| formula | system | theory | H-H bond length of the adsorbed species [Å] |
|---|---|---|---|
| H₂ adsorbed on the Ru/Si-terminated (110) facet of RuSi with CsCl-type structure at an Si precoverage of 14.4 per nm² | supercell area of 0.97 nm² | rev-vdW-DF2 | 0.75 |